Simulation summary

With r²SCAN, we obtain for Ge2Sn4Se5Te [P3m1] (-0.5% biaxial strain in the (11-20) plane) a cell volume per atom of 27.1 A^3/atom.

Calculations on ordered HgS0.2Se0.8 [I-4m2] with Stillinger-Weber (force field) yield a cell volume per atom of 27.5 A^3/atom.

Calculations on Sr3Mn2O8 [R-3m] with r²SCAN yield a cell volume per atom of 13.7 A^3/atom.

Calculations on AuZn5 [P-62m] with LDA yield a cell volume per atom of 13.7 A^3/atom.

With SG4, we obtain for TiPtAuAg [I-4m2] a cell volume per atom of 15.6 A^3/atom.

Calculations on 211 MAX phase Ta2AlC with HISS yield a cell volume per atom of 14.1 A^3/atom.

Calculations on SiWO5 [C2/c] with SevenNet-0 (machine-learned potential) yield a cell volume per atom of 13.4 A^3/atom.

Calculations on ordered In0.5Ga0.5VO4 [C2/m] with r²SCAN yield a cell volume per atom of 12.5 A^3/atom.

With WC, we obtain for LaScO2S [P4mm] a cell volume per atom of 17.9 A^3/atom.

Calculations on La3P2Te [Immm] with LDA yield a cell volume per atom of 28.3 A^3/atom.

Calculations on Cs2K2BeBi2 [R-3m] with r²SCAN yield a cell volume per atom of 48.3 A^3/atom.

Calculations on RbZn2BO3Cl2 [R32] with r²SCAN yield a cell volume per atom of 21.7 A^3/atom.